{"formula": "monoclinic HfO2", "sg": "P21/c", "case": "Lu on Hf's site next to interstitial Cu, in its lowest form at each charge", "xc": "HSE06", "remark": "not checked against measurements", "lowest principal value of the force dipole tensor at defect charge q = 0 (positive when it dilates the crystal) [eV]": 10.8, "middle principal value of the elastic dipole tensor P_ij at q = 0 (positive = expands the crystal) [eV]": 14.7, "largest principal value of the elastic dipole tensor in charge state 0 (positive for lattice expansion) [eV]": 18.1}
{"formula": "4H-silicon carbide", "case": "(Ti_{Si} + P_{C}) complex, charge-state-specific ground-state geometry", "xc": "DD-r²SCAN", "remark": "not checked against measurements", "lowest principal value of the force dipole tensor at defect charge q = 0 (positive when it dilates the crystal) [eV]": 14.0, "middle principal value of the elastic dipole tensor P_ij at q = 0 (positive = expands the crystal) [eV]": 29.4, "largest principal value of the elastic dipole tensor in charge state 0 (positive for lattice expansion) [eV]": 31.3}
{"formula": "α-Al2O3", "sg": "R-3c", "case": "Se on O's site, in its lowest form at each charge", "xc": "DD-r²SCAN", "remark": "not checked against measurements", "lowest principal value of the force dipole tensor at defect charge q = 0 (positive when it dilates the crystal) [eV]": 21.4, "middle principal value of the elastic dipole tensor P_ij at q = 0 (positive = expands the crystal) [eV]": 30.7, "largest principal value of the elastic dipole tensor in charge state 0 (positive for lattice expansion) [eV]": 41.6}
{"formula": "silicon", "case": "(Te_{Si} + Sn_{Si}) complex, charge-state-specific ground-state geometry", "xc": "HSE06", "lowest principal value of the force dipole tensor at defect charge q = +1, Fermi level at the top of the valence band (positive when it dilates the crystal) [eV]": 11.2, "median eigenvalue of P_ij for q = +1 and E_F = E_v (positive = lattice expansion) [eV]": 15.7, "most positive principal value of the elastic dipole tensor for charge state +1, Fermi level pinned at the VBM (positive for an expansive defect) [eV]": 15.7}
{"formula": "α-quartz silica", "sg": "P3221, trigonal", "case": "(V_{Si} + V_{O}) complex, charge-state-specific ground-state geometry", "xc": "HSEsol", "remark": "the supercell may bias an open shell's anisotropy; depends on the cell's size; not checked against measurements", "lowest principal value of the force dipole tensor at defect charge q = -1, Fermi level at the top of the valence band (positive when it dilates the crystal) [eV]": -26.6, "median eigenvalue of P_ij for q = -1 and E_F = E_v (positive = lattice expansion) [eV]": 1.3, "most positive principal value of the elastic dipole tensor for charge state -1, Fermi level pinned at the VBM (positive for an expansive defect) [eV]": 10.9}